Computed values

crystal  method  remark  formation energy when neutral (from graphite) [eV]
free-standing 2H-WS$_{2}$ monolayer with an adsorbed C atom  rev-vdW-DF2  the same atoms are lower as another defect; not checked against measurements  5.97